When a two-dimensional (2D) nanosheet of tetragonal antimony oxybromide [P4/nmm] (1 monolayer) is calculated with PBE+D3(BJ), the ionization potential is 6.72 eV. When rhombohedral Li4SSe [R-3m] is calculated with PET-OMat-S (machine-learned potential), the lowest zone-centre optic mode frequency (negative when imaginary) is 107.2 cm^-1. We ran HSE06@PBE on a (11-20) slab of trigonal GaBN2 [P3m1] (d_slab = 5.7 Å) and found that its ionization potential is 6.00 eV. We ran GGA-PBE on a (001) slab of monoclinic GeSiO4 [P2_1/c] (d_slab = 7.1 Å) and found that its E_vac − E_CBM is 4.18 eV. We ran PET-MAD-S 1.6 (machine-learned potential) on monoclinic In2Ga3AlAs6 [Cm] and found that its volume is 24.6 Å3/atom. We ran HSE06 on Se substituting for S in a sheet of WS2 (1 in 24) (remark: doubtful) and found that its ionization potential is 6.03 eV. When trigonal BaSrMnSnO6 [P3m1] is calculated with GGA-PBE (remark: doubtful), the me* is 1.58 mₑ. We ran GGA-PBE on the (110) surface of B2 PdAl [Pm-3m] (6.5 Å film) and found that its density of states within about 0.2 eV of the Fermi energy is 0.437 states/eV per atom.